Ba2Ca2HfTi3O12 (P-4) by MACE-MPA-0 (machine-learned potential) (remark: doubtful: the cell and its end members may not have kept one structure) → ΔE_mix vs. I-42m BaCaTi2O6 and I-42m BaCaHf2O6 5.838 meV atom⁻¹